Crystal & Space group & Method & Magnetic moment [μB/atom] \\
\hline
Ti$_{2}$MnPtC & P4/mmm & DFT-r2SCAN & 0.00 \\
AgCu$_{2}$ThCl$_{8}$ & P$\bar{1}$ & r2SCAN+rVV10 & 0.00 \\
Li$_{2}$SrOs$_{2}$O$_{7}$ & I4/mmm & DFT-r2SCAN & 0.00 \\
K$_{3}$NaVCl$_{6}$ & R$\bar{3}$c & r2SCAN+U+rVV10 & 0.00 \\
CaMnPa$_{2}$O$_{8}$ & Cmmm & DFT-r2SCAN & 0.00 \\
CdFe$_{2}$I$_{8}$ & C2/m & r2SCAN+U+rVV10 & 0.00 \\
Y7CoSe5 & Cmc21 & DFT-r2SCAN & 0.00 \\
CdI2-type VCl$_{2}$ & - & r2SCAN+U+rVV10 & 0.00 \\
K$_{2}$CrHf$_{2}$Se$_{6}$ & C2/m & r2SCAN+rVV10 & 0.00 \\
CuIrAsO$_{6}$ & P$\bar{3}$1c & DFT-r2SCAN & 0.33 \\
Na$_{2}$Fe(AsO$_{4}$)(CO$_{3}$) & P2$_{1}$/m & r2SCAN+U & 0.00 \\
Fe$_{2}$Pd$_{8}$Sn & C2/m & DFT-r2SCAN & 0.75 \\
Rb2CoTiS4 & Fddd & r2SCAN+rVV10 & 0.00 \\
C$_{28}$H$_{32}$Br$_{2}$CuN$_{8}$O$_{2}$ & P$\bar{1}$ & r2SCAN+rVV10 & 0.01 \\
Zn$_{3}$Cr$_{4}$(PO$_{4}$)$_{6}$ & P$\bar{1}$ & r2SCAN+U & 0.00 \\
Y$_{3}$ZrO & Pm$\bar{3}$m & DFT-r2SCAN & 0.00 \\
CrNbO$_{4}$ & Pbcn & r2SCAN+U & 0.50 \\
Fe$_{5}$Co$_{24}$ & I$\bar{4}$3m & DFT-r2SCAN & 2.00 \\
NiSnF$_{4}$ & C2 & r2SCAN+U+rVV10 & 0.00 \\
Sc$_{3}$CoSn$_{3}$ & C2/m & DFT-r2SCAN & 0.00 \\
Cr$_{3}$Pd$_{12}$In & P4/mmm & DFT-r2SCAN & 0.00 \\
Ni5Cu7 & Cmmm & DFT-r2SCAN & 0.19 \\
Zr2Co3Al & P63/mmc & DFT-r2SCAN & 0.18 \\
PbPaBr$_{6}$ & R$\bar{3}$ & r2SCAN+rVV10 & 0.12 \\
C$_{8}$H$_{14}$Cu$_{2}$N$_{6}$O$_{5}$ & C2/c & r2SCAN+rVV10 & 0.00 \\
Mn$_{2}$VBr$_{6}$ & C2/m & r2SCAN+U+rVV10 & 0.00 \\
FePdPt$_{4}$ & P4/mmm & DFT-r2SCAN & 0.77 \\
TiPdAs & Pnma & DFT-r2SCAN & 0.31 \\
Sr6Ca2CoFe7O24 & Cmm2 & r2SCAN+U & 0.78 \\
Sc$_{3}$AgZn$_{2}$ & P4/mmm & DFT-r2SCAN & 0.00 \\
Zr$_{6}$Co$_{2}$Zn & Immm & DFT-r2SCAN & 0.01 \\
Ti5Ir4In & P4/mmm & DFT-r2SCAN & 0.02 \\